Sn3Si6C in Imm2 by DFT (r2SCAN) -> polycrystalline transverse sound velocity 3.417 km/s, Debye temperature from elastic wave velocities 404.7 K
VNb2WC4 in Pmm2 by DFT (r2SCAN) -> mass per unit volume 9.065 g/cm^3, ⟨dNN⟩ 2.180 angstrom, lattice constant a 2.972 angstrom, cell length b 5.611 angstrom, unit-cell edge length c 5.149 angstrom, mean bond length between the Nb site and its 6 nearest neighbours 2.253 angstrom
Ir3CoBa2As4 in C222 by DFT-PBEsol (remark: doubtful: it relaxed to a cell whose proportions differ from the given one's by over 8%) -> net spin moment 0.01 μB per atom
ordered Mg0.5Zn0.5Se in R3m by SevenNet-l3i5 (machine-learned potential) -> volume 25.4 A^3/atom
corundum-type Ga2O3, +1% biaxial strain parallel to (10-10) by DFT (r2SCAN) -> total energy per atom referenced to zero strain 2.202 meV atom⁻¹, average in-plane normal stress (+ tensile, − compressive) 3.802 GPa
Ir3Co2Ti3 in P-62m by DFT (r2SCAN) -> frequency of the lowest Γ-point optical mode (negative values denote imaginary frequencies) 86.18 cm⁻¹
SnNi2MnSc2 in P-3m1, in the unit cell of Sc2MnRu2Sn by PBEsol+SOC -> net spin moment 0.65 μB per atom
CsRbCa2As2 in P4mm by MACE-MPA-0 (machine-learned potential) -> E_form -0.86 eV atom⁻¹